DFT results

Compound & Space group & Case & Theory & Remark & Result \\
\hline
delta′-NbN & P6$_{3}$/mmc, #194 & +2% strain along [0001], no Poisson relaxation & LDA & - & D(E) averaged from about 0.2 eV below to about 0.2 eV above E$_{F}$ 0.194 states/eV per atom; mean Fermi velocity ⟨v$_{F}$⟩ 4.547 10⁵ m/s; E$_{strain}$ 8.342 meV per atom; uniaxial tensile stress (negative in compression) 13.26 GPa \\
InCu & R-3m, #166 & - & PBEsol & - & D(E) averaged from about 0.2 eV below to about 0.2 eV above E$_{F}$ 0.358 states/eV per atom; mean Fermi velocity ⟨v$_{F}$⟩ 12.04 10⁵ m/s; ΔE relative to Imma 68.66 meV per atom \\
NbRuIrCo & Pmmm & - & LAK & - & D(E) averaged from about 0.2 eV below to about 0.2 eV above E$_{F}$ 0.803 states/eV per atom; mean Fermi velocity ⟨v$_{F}$⟩ 3.966 10⁵ m/s \\
MoTa$_{2}$HfC$_{4}$ & R3m, #160 & +3% [1-100] uniaxial strain & WC & - & D(E) averaged from about 0.2 eV below to about 0.2 eV above E$_{F}$ 0.337 states/eV per atom \\
PdAuSn2 & P-3m1 & +1% uniaxial strain along [0001] & PBE & - & D(E) averaged from about 0.2 eV below to about 0.2 eV above E$_{F}$ 0.355 states/eV per atom; mean Fermi velocity ⟨v$_{F}$⟩ 9.493 10⁵ m/s; E$_{strain}$ 0.405 meV per atom; uniaxial tensile stress (negative in compression) 0.901 GPa \\
RuZrSi & P-62m, #189 & - & r²SCAN & - & D(E) averaged from about 0.2 eV below to about 0.2 eV above E$_{F}$ 0.403 states/eV per atom \\
Cd$_{3}$Mg & Pm-3m, #221 & - & r²SCAN & - & D(E) averaged from about 0.2 eV below to about 0.2 eV above E$_{F}$ 0.351 states/eV per atom; mean Fermi velocity ⟨v$_{F}$⟩ 12.81 10⁵ m/s \\
MoNbCN & P3m1, #156 & +1% [0001] uniaxial strain & LDA & - & D(E) averaged from about 0.2 eV below to about 0.2 eV above E$_{F}$ 0.373 states/eV per atom; mean Fermi velocity ⟨v$_{F}$⟩ 3.222 10⁵ m/s \\
Sr5Hg4Al & P4/mmm & - & PBE+rVV10L & - & D(E) averaged from about 0.2 eV below to about 0.2 eV above E$_{F}$ 0.638 states/eV per atom \\
ZrS$_{2}$ & Fm-3m, #225 & - & LDA & doubtful & D(E) averaged from about 0.2 eV below to about 0.2 eV above E$_{F}$ 0.267 states/eV per atom \\
BaNi2GeAs & C2/m & -2% uniaxial strain along [010] & PBE & - & D(E) averaged from about 0.2 eV below to about 0.2 eV above E$_{F}$ 0.709 states/eV per atom \\
Sn$_{2}$Sr & P6/mmm, #191 & - & PBEsol+D3(BJ) & - & D(E) averaged from about 0.2 eV below to about 0.2 eV above E$_{F}$ 0.483 states/eV per atom; single-crystal elastic constant C11 48.00 GPa; single-crystal elastic constant C12 57.77 GPa; single-crystal elastic constant C13 31.66 GPa; single-crystal elastic constant C33 22.55 GPa; single-crystal elastic constant C44 23.16 GPa \\
SnAlAu$_{5}$Ag & R3m, #160 & - & RPBE & - & D(E) averaged from about 0.2 eV below to about 0.2 eV above E$_{F}$ 0.301 states/eV per atom \\
cubic perovskite NbSrO$_{3}$ & Pm-3m, #221 & +1% biaxial strain parallel to (001), zero out-of-plane strain & LDA+SOC & - & D(E) averaged from about 0.2 eV below to about 0.2 eV above E$_{F}$ 0.255 states/eV per atom \\
TaTiRu2 & P4/mmm & -3% biaxial strain in the (100) plane & LAK & - & D(E) averaged from about 0.2 eV below to about 0.2 eV above E$_{F}$ 0.684 states/eV per atom \\
InFeO3 & P63/mmc & +1.8% shear strain between [0001] and [11-20] & LDA & - & D(E) averaged from about 0.2 eV below to about 0.2 eV above E$_{F}$ 0.655 states/eV per atom; spin polarization near E$_{F}$ -83.84 %; largest on-site spin moment 2.198 μB; E$_{strain}$ 1.020 meV per atom; shear stress 1.675 GPa \\
FeZrCa$_{2}$O$_{6}$ & Fm-3m, #225 & - & PBE & - & D(E) averaged from about 0.2 eV below to about 0.2 eV above E$_{F}$ 0.350 states/eV per atom; spin polarization near E$_{F}$ -100 %; largest on-site spin moment 1.676 μB \\
Zr2AlC MAX phase & P63/mmc & +1% uniaxial strain along [0001] & r²SCAN & - & D(E) averaged from about 0.2 eV below to about 0.2 eV above E$_{F}$ 0.314 states/eV per atom; E$_{strain}$ 1.143 meV per atom; uniaxial tensile stress (negative in compression) 2.112 GPa \\
FeRbPBr & Cc, #9 & +2% [001] uniaxial strain & PBE & doubtful & D(E) averaged from about 0.2 eV below to about 0.2 eV above E$_{F}$ 0.702 states/eV per atom; E$_{strain}$ 2.411 meV per atom; uniaxial tensile stress (negative in compression) 1.313 GPa \\
ZnPtHf$_{2}$ & P4mm, #99 & with the lattice vectors of Ti$_{2}$PtZn & PBE & - & D(E) averaged from about 0.2 eV below to about 0.2 eV above E$_{F}$ 0.519 states/eV per atom; mean Fermi velocity ⟨v$_{F}$⟩ 4.511 10⁵ m/s \\
VHfB$_{2}$ & Pmc2$_{1}$, #26 & - & r²SCAN+rVV10 & - & D(E) averaged from about 0.2 eV below to about 0.2 eV above E$_{F}$ 0.353 states/eV per atom \\
VNF & Cmmm & - & r²SCAN+D3(BJ) & not the ground state & D(E) averaged from about 0.2 eV below to about 0.2 eV above E$_{F}$ 0.132 states/eV per atom; spin polarization near E$_{F}$ 100 %; largest on-site spin moment 1.191 μB \\
VHfCN & P4/mmm & - & RPBE & - & D(E) averaged from about 0.2 eV below to about 0.2 eV above E$_{F}$ 0.775 states/eV per atom; mean Fermi velocity ⟨v$_{F}$⟩ 2.978 10⁵ m/s; spin polarization near E$_{F}$ 63.72 % \\
TiHfN$_{2}$ & P-6m2, #187 & - & LDA & - & D(E) averaged from about 0.2 eV below to about 0.2 eV above E$_{F}$ 0.280 states/eV per atom \\
B1 NbC & - & - & revPBE & - & D(E) averaged from about 0.2 eV below to about 0.2 eV above E$_{F}$ 0.372 states/eV per atom; mean Fermi velocity ⟨v$_{F}$⟩ 8.023 10⁵ m/s \\
MoNbTa$_{2}$P$_{4}$ & P3m1, #156 & - & WC & - & D(E) averaged from about 0.2 eV below to about 0.2 eV above E$_{F}$ 0.318 states/eV per atom \\
ZnIr & P6$_{3}$/mmc, #194 & - & PBE & doubtful & D(E) averaged from about 0.2 eV below to about 0.2 eV above E$_{F}$ 0.653 states/eV per atom; mean Fermi velocity ⟨v$_{F}$⟩ 5.821 10⁵ m/s \\
Ga$_{2}$Ag$_{2}$Ce & I4/mmm, #139 & - & PBEsol & doubtful & D(E) averaged from about 0.2 eV below to about 0.2 eV above E$_{F}$ 1.659 states/eV per atom; spin polarization near E$_{F}$ 52.57 % \\
Nb$_{3}$Hf & P2/m, #10 & - & PBEsol & - & D(E) averaged from about 0.2 eV below to about 0.2 eV above E$_{F}$ 1.413 states/eV per atom \\
CoSc$_{6}$Te$_{2}$ & P-62m, #189 & -1% [0001] uniaxial strain & PBEsol & - & D(E) averaged from about 0.2 eV below to about 0.2 eV above E$_{F}$ 1.238 states/eV per atom; E$_{strain}$ 0.677 meV per atom; uniaxial tensile stress (negative in compression) -1.015 GPa \\
Ge$_{3}$Sn & P-4m2, #115 & - & PBEsol & doubtful & D(E) averaged from about 0.2 eV below to about 0.2 eV above E$_{F}$ 0.055 states/eV per atom \\
MoHfN$_{2}$ & P-6m2, #187 & - & r²SCAN+rVV10 & - & D(E) averaged from about 0.2 eV below to about 0.2 eV above E$_{F}$ 0.560 states/eV per atom; mean Fermi velocity ⟨v$_{F}$⟩ 2.818 10⁵ m/s \\